| formula | symmetry | system | theory | remark | result |
|---|---|---|---|---|---|
| AlZnAg₂Te₄ | #5 | - | PBEsol | - | density of states within about 0.4 eV of the Fermi level 0.491 states/eV per atom |
| NiCuPt₃Fe₄ | #8 | - | PBEsol | - | density 13.57 g/cm³; mean distance to the nearest neighbour 2.558 Å; lattice constant a 8.378 Å; lattice constant b 3.674 Å; lattice constant c 7.847 Å; β of the conventional cell 109.5 ° |
| FeSi₂ | #64 | substitutional Ag impurity at the Fe site (Ag_Fe) (site 2 of 2), 1 in 8 | HSE06 | doubtful | net spin moment of the cell 3 μB; largest spin moment on one atom 1.288 μB |
| GaIn₃As₄ | #38 | substitutional Al impurity at the Ga site (Al_Ga), 1 in 4 | PBEsol | - | substitution energy -0.27 eV |
| In3Ga2As3Sb2 | F222 | Ge substituting for Ga, 1 in 6 | PBEsol | - | substitution energy 0.90 eV |
| Ru₂Mo₅MnC₄N₄ | #164 | far pair | HSE06 | - | density of states within about 0.4 eV of the Fermi level 0.416 states/eV per atom |
| AgTeI | #12 | - | TM | - | hole mass (harmonic mean over directions) 2.053 m_e |
| SnNi₂BaSb | #129 | substitutional Mg impurity at the Sn site (Mg_Sn), 10% Mg | SCAN+rVV10 | - | density of states within about 0.4 eV of the Fermi level 0.696 states/eV per atom |
| Co2Pt3Ni4 | C2/m | neutral Pt vacancy (next to 3 Co, 7 Ni and 2 Pt), 36-atom cell, from the pure elements | PBEsol | - | defect formation energy 2.14 eV |
| In5As4Sb | Imm2 | (100) surface, 8.7 Å film | HSE06 | - | calculated smallest direct gap 1.404 eV |
| Sn₂NbZrS₈ | #6 | substitutional Bi impurity at the Sn site (Bi_Sn) (site 2 of 2), 1 in 8 | HSE06+D3(BJ) | doubtful: it includes the strain energy of another functional's geometry | substitution energy 0.40 eV |
| NiMoNb₂Ti₂ | #99 | - | HSEsol | - | calculated band gap 0.00 eV |
| PbZnYb(101̄0) slab | #186 | 12.2 Å film | r²SCAN | - | work function 4.30 eV |
| Y2Sc4AlN7 | R-3m | neutral Y vacancy, 42-atom cell | r2SCAN+D3(BJ) | doubtful | net spin moment of the cell 0.000 μB; largest spin moment on one atom 0.000 μB |
| BiSb₅SeTe₈ | #1 | neutral Te vacancy defect (Vac_Te) (site 8 of 8), 30-atom cell | GW (G0W0@r2SCAN) | - | calculated widest gap near the Fermi level 0.337 eV; calculated gap between filled and empty levels 0.337 eV |
| B1 CdSe | - | substitutional Ru impurity at the Cd site (Ru_Cd), 6.25% Ru | r²SCAN | - | calculated gap between filled and empty levels 0.000 eV |